Calculated properties

1. La3Co2Ni4 [C2/m, monoclinic], Y_La (site 2 of 2), on 1 of 9 sublattice sites: GAM (remark: doubtful: it includes the strain energy of another functional's geometry) substitutional energy -0.09 eV
2. CdAl4Sb4S [Cm, monoclinic], Bi_Sb (site 2 of 4), on 1 of 12 sublattice sites: DFT (PBEsol) substitutional energy 0.48 eV
3. SrY2Al9 [R-3m, rhombohedral], Ba_Sr, on 1 of 4 sublattice sites: hybrid DFT (HSE06) substitutional energy -0.02 eV
4. BaAgIn6 [P4/mmm], Pt substituting for Ag, 1 in 4: DFT (PBEsol) (remark: doubtful) substitutional energy -1.07 eV
5. ordered Ge0.25Si0.75 [P3m1, trigonal], Al_Si (site 3 of 6), on 1 of 24 sublattice sites: AM05 (remark: doubtful: it includes the strain energy of another functional's geometry) substitutional energy 0.88 eV
6. V5Sb4 [I4/m, tetragonal], Mo_V (12-fold site), on 1 of 15 sublattice sites: DFT-LDA (remark: doubtful: it includes the strain energy of another functional's geometry) substitutional energy -0.03 eV
7. HfZrNb2Sn2 [I4mm, tetragonal], Sb_Sn (next to 4 Hf, 4 Nb and 1 Zr), on 1 of 10 sublattice sites: DFT (r2SCAN) substitutional energy -0.58 eV
8. C54-TiSi2, Er_Ti, on 1 of 12 sublattice sites: DFT (r2SCAN) substitutional energy 1.83 eV